Simulation summary

With LAK on r2SCAN geometries, we obtain for an O atom (bonded to 4 Zn at 1.92 to 1.97 Å) in amorphous ternary oxide containing indium and zinc in a mole ratio of 1 to 3 (defect-free, melt-quenched sample 3) (remark: such values missed their lab check; a learned potential made the glass) a C_Q (e²qQ/h) of ¹⁷O of 1.23 MHz.
Calculations on the gas-phase reaction MoOF4 + Si(NH2)4 → Mo(NHSi(NH2)3)(OH)F4 (second reactant: a molecular model of an amino group; surface modeled: silicon nitride) with ωB97X-D3(BJ) (remark: another of the model's groups binds in the highest saddle, which may lie too low) yield a ΔS‡(298 K, 1 bar) relative to separated reactants on the singlet surface of -194.3 J/(mol K) and a zero-point energy correction to the activation enthalpy from separated reactants (singlet pathway) of 2.2 kJ/mol.
With rev-vdW-DF2//r2SCAN+rVV10, we obtain for the etch step *TiF2 + *F → TiF3(g) (the Ti is an adatom, and takes F from the terrace) on Ti(0001) with 0.8 F per nm² on its terrace (1.19 nm² cell) (remark: not checked against measurements; its electronic state is in doubt; r2SCAN+rVV10's magnetism here may be an artefact) a reaction energy with the products still adsorbed of 0.55 eV.
Calculations on RuO₄/hydroxylated α-Al₂O₃(0001), bridging OH density 15.3 nm⁻² (associative (non-dissociative) adsorption at 0.73 nm⁻²) with r2SCAN+rVV10 (remark: the gap nearly closes, so it's sensitive to the cell and method) yield a d_min(H···O) for O-H···O hydrogen bonds donated by the surface of 1.98 angstrom and a maximum change in Ru–O bond length upon adsorption of 0.013 angstrom.
With HSE06, we obtain for an Er atom occupying a Si lattice site in zinc-blende GeSi [No. 216] (off-center erbium in the +1 charge state, ordered host model) (remark: rough, as its electronic state depends on the k-points) a minimum principal value of the onsite force-constant tensor Φii of the erbium atom of 4.6 eV/Å², an on-site force constant of Er along the intermediate principal axis of 7.1 eV/Å² and an on-site force constant of Er along the stiffest direction of 14.0 eV/Å².
Calculations on the etch step (*O)Si(OH)3 + H2O(g) → *OH + Si(OH)4(g) (H2O breaking the last Si-O back bond; once the site has reacted with 1 H2O) on a-SiO₂, surface OH number density = 4.1 per nm² (initial first coordination shell of one Si: four O neighbors at 1.61, 1.62, 1.63, 1.64 Å, in-plane cell area 1.45 nm²) with r2SCAN+rVV10 (remark: one patch of a glass that a learned potential made; one site of one small amorphous model; the surface is metastable, as it has a lower form) yield a new oxygen–hydrogen bond length in the product of 0.97 angstrom.
With r2SCAN, we obtain for an O atom (bonded to 2 In and 1 Zn; 3.05 Å from the defect) at an O vacancy holding one H (charge -1; as H on metal; the missing O was bonded to 1 In and 2 Ga; nearest metals Ga at 1.7 Å, Ga at 1.8 Å, In at 2.5 Å, Ga at 3.4 Å and Zn at 3.4 Å) in amorphous InGaZnO4 (cooled at 270 K/ps) (remark: such values missed their lab check; a learned potential made the glass; metals trap two of the electrons, and in HSE06 such forms are almost never as stable as charge +1; includes a lasting rearrangement of the glass) a C_Q (e²qQ/h) of ¹⁷O of 5.63 MHz and an EFG asymmetry parameter η of 0.27.
Calculations on an O atom (bonded to 1 In and 3 Zn; 2.90 Å from the defect) at an O vacancy holding one H (charge -1; as H on metal; the missing O was bonded to 1 In and 3 Zn; nearest metals Zn at 1.6 Å, Zn at 1.8 Å, In at 2.0 Å, Zn at 2.2 Å and Zn at 3.1 Å) in amorphous indium gallium zinc oxide with an atomic ratio of In:Ga:Zn = 5:1:6 with HSE06 on r2SCAN geometries (remark: such values missed their lab check; a learned potential made the glass; it may ionize in a larger cell; metals trap two of the electrons, and in HSE06 such forms are almost never as stable as charge +1) yield a C_Q (e²qQ/h) of ¹⁷O of -2.90 MHz.
Calculations on atomic Cl adsorbed on Si-terminated tetragonal MoSi2(112) precovered with 3.2 Cl per nm² (slab cell with a surface area of 1.24 nm²) with rev-vdW-DF2 (remark: this method missed its lab check on clean surfaces) yield an E_ads (negative if bound) of -3.51 eV and a change in adsorption energy relative to the clean surface (positive = weaker binding) of 0.27 eV.
With LDA, we obtain for h-BN-like GaN with 16.7% La substitution on the cation sublattice, layers constrained to be planar (epitaxially strained to the (0001) plane of the wurtzite phase at +1% biaxial strain, single Ga₄₀La₈N₄₈ SQS) (remark: not checked against measurements) a ΔE relative to the wurtzite film of 418.4 meV per formula unit.
With HISS, we obtain for an O vacancy in amorphous In-Ga oxide (In:Ga = 1:5) (180-atom sample no. 1, Fermi level at the conduction band minimum, against ½O2) (remark: a learned potential made the glass; not checked against measurements) a site-minimum formation energy, charge +2 of 3.92 eV and a site-minimum formation energy, charge 0 of 3.42 eV.
With ωB97M-V with measured sublimation enthalpies, we obtain for the reaction Ir(EtCp)(cod)(g) + 27/8 HCHO(g) → Ir(s) + 21/8 cyclo[C(CHCH3)CHCHCHCH](g) + 27/8 H2O(g) (cod: 1,5-cyclooctadiene) (remark: this method missed its lab check) a ΔH_298K for the reaction of -1.13 eV.